First-principles data

CsK₂Br₃ (cesium potassium bromide) (space group Immm, orthorhombic) by RPA@r2SCAN => energy relative to the P-3m1 structure 8.76 meV/atom
ScAgTe2 (space group R3m) by r2SCAN+D3(BJ) => energy relative to the P-3m1 structure 15.39 meV/atom